Calculated properties

crystal & symmetry & system & functional & remark & a$_{iso}$(¹⁷O) [MHz] & ¹⁷O dipolar hyperfine coupling T (A∥ = a$_{iso}$ + 2T) [MHz] & C$_Q$(¹⁷O) [MHz] & ∫(ρ↑ − ρ↓) dV over the atom's Voronoi cell [electrons] \\
\hline
Hf1 O2 & Pca2$_1$ & Ta$_{Hf}$–H$_{i}$, charge -1, spin 1/2, about C1 symmetry, nucleus: O with 3 Hf at 2.05 to 2.14 Å and 1 Ta at 2.73 Å, 2.73 Å from the atom with the most spin & DD-PBE0 on HSE06 geometries & the electron may be partly the host's own & -9.91 & -0.94 & -1.14 & 0.012 \\
α-Al2O3 & R-3c & Mn on Al's site, charge 0, spin 2, about C1 symmetry, nucleus: O with 3 Al at 1.83 to 1.95 Å and 1 Mn at 1.97 Å, 1.97 Å from the atom with the most spin & DD-PBE0 on HSE06 geometries & - & -10.4 & -1.39 & 2.23 & 0.069 \\